Simulation summary

Calculations on one impact of a neutral 25 eV Ar atom on hydroxylated m-HfO₂(1̄11) (2.3 terminal + 2.3 bridging OH nm⁻²) after 4.6 nm⁻² OH → F exchanges (normal incidence aimed 1.81 Å from one O and 0.91 Å from another, these lying 0.2 Å and 1.0 Å below the top respectively, slab at 0 K) with r2SCAN molecular dynamics (remark: not checked against measurements; one trajectory, not a mean) yield a kinetic energy of the scattered Ar of 3.59 eV, an energy ratio E1/E0 of the scattered Ar projectile of 14.4 %, a polar emission angle of reflected argon, measured from the target normal of 9 ° and a θ_scat of reflected Ar (measured from the incident direction) of 171 °.